Crystal, Symmetry, Theory, Calculated E_g (direct) [eV]
tetragonal ZnBeS₂, P4₁2₁2, HSE06, 4.58
triclinic SrYMgTaO₆, P1̄, HSE06, 6.01